When AgNO3 (orthorhombic, Pbca) is measured, the density is 4.35 g/cm³.
Task: estimate the r²SCAN result for lunar caustic [R3c, #161].
Answer: theoretical density 4.49 g cm⁻³, ΔE vs. competing phases -64 meV atom⁻¹ and cohesive energy of the solid 3.53 eV per atom

Q: What does r²SCAN+rVV10 give for ScNi4In [F-43m]?
A: The theoretical density is 8.30 g cm⁻³, the ΔE vs. competing phases is -60 meV atom⁻¹, the cohesive energy of the solid is 4.82 eV per atom and the density of states at the Fermi level is 0.73 per eV per atom.

Q: What does r²SCAN+rVV10 give for CuGeAsTe [R3m, #160]?
A: The theoretical density is 5.81 g cm⁻³, the ΔE vs. competing phases is 50 meV atom⁻¹, the cohesive energy of the solid is 3.48 eV per atom and the density of states at the Fermi level is 0.25 per eV per atom.

Task: estimate the rev-vdW-DF2 result for MgAl2SiN4 [Pmn2_1, #31].
Answer: theoretical density 3.17 g cm⁻³ and ΔE vs. competing phases 3 meV atom⁻¹

Task: estimate the r²SCAN result for K2Zn6O7 [Pnnm].
Answer: theoretical density 4.96 g cm⁻³, ΔE vs. competing phases 5 meV atom⁻¹ and cohesive energy of the solid 3.63 eV per atom

Task: estimate the r²SCAN result for the Dy-Cu-Sn compound DyCuSn2 [Cmcm, #63].
Answer: theoretical density 8.52 g cm⁻³, ΔE vs. competing phases 125 meV atom⁻¹ and density of states at the Fermi level 0.30 per eV per atom

Task: estimate the r²SCAN result for the gallium niobium nitride GaNb3N4 [Pm-3m, #221].
Answer: theoretical density 7.82 g cm⁻³, ΔE vs. competing phases 445 meV atom⁻¹, cohesive energy of the solid 5.88 eV per atom and density of states at the Fermi level 0.51 per eV per atom

Experiment gives Au (Fm-3m) a cohesive energy of 87.3 kcal/mol (0 K). Experiment gives Au (fc cubic, Fm-3m) a density of 19.3 g/cm³ (293 K).
Q: What does r²SCAN give for body-centered cubic gold?
A: The theoretical density is 18.55 g cm⁻³, the ΔE vs. competing phases is 22 meV atom⁻¹, the cohesive energy of the solid is 3.37 eV per atom and the density of states at the Fermi level is 0.27 per eV per atom.

Task: estimate the r²SCAN result for the potassium gold telluride K3AuTe [Cmcm, #63].
Answer: theoretical density 3.68 g cm⁻³, ΔE vs. competing phases 46 meV atom⁻¹ and cohesive energy of the solid 2.47 eV per atom

Task: estimate the r²SCAN+rVV10 result for the Sr-Cd-Tl compound Sr4CdTl3 [I4/mmm, #139].
Answer: theoretical density 6.82 g cm⁻³, ΔE vs. competing phases -2 meV atom⁻¹, cohesive energy of the solid 2.50 eV per atom and density of states at the Fermi level 0.42 per eV per atom

When HoN (Fm-3m) is measured, the density is 10.26 g/cm³ (cubic, theoretical density).
Task: estimate the r²SCAN result for rock-salt holmium(III) nitride.
Answer: theoretical density 10.42 g cm⁻³ and ΔE vs. competing phases -345 meV atom⁻¹

Task: estimate the r²SCAN result for the Mn-Co-Ga compound MnCo3Ga2 [Cmmm, #65].
Answer: theoretical density 8.72 g cm⁻³, ΔE vs. competing phases 14 meV atom⁻¹, cohesive energy of the solid 4.03 eV per atom and density of states at the Fermi level 0.44 per eV per atom

Task: estimate the r²SCAN result for Fe2Co3Si [P-3m1].
Answer: theoretical density 7.85 g cm⁻³, ΔE vs. competing phases 15 meV atom⁻¹, cohesive energy of the solid 5.03 eV per atom and density of states at the Fermi level 0.22 per eV per atom

Task: estimate the GGA-PBEsol result for Cs6SiS4 [P6_3mc, #186].
Answer: theoretical density 3.74 g cm⁻³, ΔE vs. competing phases 148 meV atom⁻¹ and density of states at the Fermi level 0.46 per eV per atom

Task: estimate the r²SCAN result for Sc2MoO6 [P42/mnm].
Answer: theoretical density 4.45 g cm⁻³, ΔE vs. competing phases 50 meV atom⁻¹ and cohesive energy of the solid 6.47 eV per atom

Q: What does r²SCAN+rVV10 give for Rb2W3O9(TeO3) [P31c, #159]?
A: The theoretical density is 6.26 g cm⁻³, the ΔE vs. competing phases is -7 meV atom⁻¹ and the cohesive energy of the solid is 5.73 eV per atom.

Q: What does r²SCAN give for Sr2ZnS3 [Pnma]?
A: The theoretical density is 3.94 g cm⁻³, the ΔE vs. competing phases is 36 meV atom⁻¹ and the cohesive energy of the solid is 4.25 eV per atom.

Q: What does r²SCAN give for Cu2CdSiSe4 [Pmn21]?
A: The theoretical density is 5.41 g cm⁻³, the ΔE vs. competing phases is -3 meV atom⁻¹ and the cohesive energy of the solid is 3.43 eV per atom.

In the lab, CoAl2O4 (Fd-3m) shows a density of 4.44 g/cm³ (spinel, X-ray density).
Q: What does r²SCAN+U give for cobalt(II) aluminate [Fd-3m, #227]?
A: The theoretical density is 4.41 g cm⁻³ and the ΔE vs. competing phases is -54 meV atom⁻¹.

Task: estimate the r²SCAN+U result for gadolinium bromide tungstate [P-1, #2].
Answer: theoretical density 6.28 g cm⁻³ and ΔE vs. competing phases -13 meV atom⁻¹

Q: What does r²SCAN give for the Fe-Al compound Fe2Al3 [I4/mmm, #139]?
A: The theoretical density is 5.15 g cm⁻³, the ΔE vs. competing phases is 56 meV atom⁻¹, the cohesive energy of the solid is 4.22 eV per atom and the density of states at the Fermi level is 0.54 per eV per atom.

Task: estimate the r²SCAN result for Ta3SiC [Cmcm, #63].
Answer: theoretical density 13.68 g cm⁻³, ΔE vs. competing phases 12 meV atom⁻¹, cohesive energy of the solid 7.87 eV per atom and density of states at the Fermi level 0.40 per eV per atom

Q: What does r²SCAN give for the sodium barium boride NaBaB12 [Fm-3m, #225]?
A: The theoretical density is 3.23 g cm⁻³, the ΔE vs. competing phases is 16 meV atom⁻¹, the cohesive energy of the solid is 5.79 eV per atom and the density of states at the Fermi level is 0.12 per eV per atom.

Q: What does r²SCAN give for the samarium cobalt silicide SmCoSi [P4/nmm, #129] (without spin polarization)?
A: The theoretical density is 7.05 g cm⁻³ and the density of states at the Fermi level is 0.154 per eV per atom.

Task: estimate the r²SCAN result for Ba2CdAs2 [Cmc21].
Answer: theoretical density 5.42 g cm⁻³, ΔE vs. competing phases -70 meV atom⁻¹ and cohesive energy of the solid 3.34 eV per atom

Q: What does r²SCAN give for InB3O6 [C2, #5]?
A: The theoretical density is 3.37 g cm⁻³, the ΔE vs. competing phases is 43 meV atom⁻¹ and the cohesive energy of the solid is 6.17 eV per atom.

Q: What does r²SCAN+rVV10 give for TaNi6In [P63/mmc]?
A: The theoretical density is 11.15 g cm⁻³, the ΔE vs. competing phases is 36 meV atom⁻¹, the cohesive energy of the solid is 5.24 eV per atom and the density of states at the Fermi level is 0.16 per eV per atom.

Q: What does r²SCAN give for the lead scandium telluride PbSc4Te3 [I4/mmm, #139]?
A: The theoretical density is 6.20 g cm⁻³, the ΔE vs. competing phases is 40 meV atom⁻¹, the cohesive energy of the solid is 4.35 eV per atom and the density of states at the Fermi level is 0.53 per eV per atom.

Experiment gives Li5AlO4 (phase not stated) a density of 2.22 g/cm³.
Task: estimate the r²SCAN result for beta-pentalithium aluminate.
Answer: theoretical density 2.27 g cm⁻³, ΔE vs. competing phases 6 meV atom⁻¹ and cohesive energy of the solid 4.67 eV per atom

Experiment gives CaSeO4 (I41/a) a density of 3.93 g/cm³ (tetragonal).
Task: estimate the r²SCAN+rVV10 result for scheelite-type calcium selenate.
Answer: theoretical density 4.15 g cm⁻³, ΔE vs. competing phases -124 meV atom⁻¹ and cohesive energy of the solid 4.60 eV per atom

Q: What does r²SCAN give for TlCuHfS3 [Cmcm]?
A: The theoretical density is 7.02 g cm⁻³, the ΔE vs. competing phases is -66 meV atom⁻¹ and the cohesive energy of the solid is 4.71 eV per atom.

Task: estimate the vdW-DF3-opt2 result for PbSb2Te4 [R-3m, #166].
Answer: theoretical density 6.90 g cm⁻³ and ΔE vs. competing phases 7 meV atom⁻¹